DFT results

## LuWO4 [I41/a]
r²SCAN+U results
V/N: 12.0 A^3/atom